Computed values

| crystal | space group | system | experiment | theory | remark | average electron effective mass [m₀] |
|---|---|---|---|---|---|---|
| lead diphosphate | P2_1/c, monoclinic | +4.5% biaxial strain in the (001) plane | - | GLLB-SC | doubtful | 1.14 |
| cadmium monosulfide | P6_3mc, hexagonal | - | CdS (phase not stated): electron mass 0.2 m_e (isotropic) | GGA-PBEsol | - | 0.11 |
| Hf2ZrTiO8 | R3m | at 2 GPa | - | GGA-PBE | - | 2.58 |
| K2Ge2Cl3Br3 | P-4m2, tetragonal | - | - | GGA-PBEsol | doubtful: the gap is so narrow that the bands may be inverted | 0.07 |
| GeSiN2O | Cm, monoclinic | - | - | PBE+D3 | - | 0.46 |
| HfSnS4 | P-3m1, trigonal | -0.8% uniaxial strain along [11-20] | - | rev-vdW-DF2 | doubtful | 0.44 |
| GeSi3O8 | P3, trigonal | - | - | GGA-PBE | - | 0.63 |
| ZrTiS4 | P4/nbm, tetragonal | - | - | r²SCAN | - | 0.77 |
| Cu3In2GaO6 | P-3m1, trigonal | - | - | GGA-PBEsol | - | 0.47 |
| In4AlN5 | C2/m, monoclinic | - | - | PBE+D3 | - | 0.11 |
| rock-salt calcium monotelluride | Fm-3m, cubic | - | - | GGA-PBE | - | 0.36 |
| Na3LiZn2S4 | Imm2, orthorhombic | +2.4% uniaxial strain along [100], other dimensions held | - | GGA-PBEsol | - | 0.22 |
| Ga2SeS | - | sheet | - | r²SCAN | doubtful | 0.45 |
| willemite-II Si3N4 | I-43d | +3% biaxial strain in the (001) plane, other dimensions held | Si3N4 (amorphous): electron mass 0.5 m_e (film, approximate value) | GGA-PBEsol | doubtful | 0.67 |
| Mg3P2 | P-3m1 | - | - | DFT-LDA | - | 0.33 |
| BaO | P4/nmm | - | BaO (phase not stated): electron mass 0.59 m_e (600 K, Hall mobility) | r²SCAN+rVV10 | - | 0.69 |
| Al3P2As | Imm2, orthorhombic | - | - | DFT-LDA | doubtful | 0.31 |
| Sc3InAl2N6 | P3m1 | - | - | GGA-PBEsol | - | 0.40 |
| boron nitride | P-6m2, hexagonal | +4.5% biaxial strain in the (0001) plane | - | GFN1-xTB (tight binding) | doubtful | 1.59 |
| SnGeO2 | Pmn2_1, orthorhombic | - | - | rev-vdW-DF2 | doubtful | 0.51 |
| NaAg7O4 | R-3m, rhombohedral | - | - | mBJ | - | 1.02 |
| Li2TaNbO6 | R-3, rhombohedral | +1.6% biaxial strain in the (0001) plane, other dimensions held | - | TPSS | - | 0.60 |
| SnZnS2 | Cm | - | - | DFT-LDA | - | 0.25 |
| Ge4SSe3 | Pm, monoclinic | - | - | rSCAN | - | 0.25 |